DFT results

With PBE0-D3(BJ), we obtain for the gas-phase reaction SbMe2(NHMe) → SbMe2 + NHMe a Sb-N bond length to the leaving ligand in the reactant of 2.035 angstrom, a total Mayer-Wiberg bond order to the leaving ligand of 0.87, a compliance-based force constant of the bond that breaks of 244 N/m, a q_Bader(LG), reactant (LG = leaving group) of -0.53 e and a vertical electronic dissociation energy (unrelaxed fragments) of 253 kJ mol⁻¹.
Calculations on the gas-phase reaction SbCl2(NH2) → SbCl2 + NH2 with PBE0-D3(BJ) yield a Sb-N bond length to the leaving ligand in the reactant of 1.997 angstrom, a total Mayer-Wiberg bond order to the leaving ligand of 0.94, a compliance-based force constant of the bond that breaks of 276 N/m, a q_Bader(LG), reactant (LG = leaving group) of -0.48 e and a vertical electronic dissociation energy (unrelaxed fragments) of 292 kJ mol⁻¹.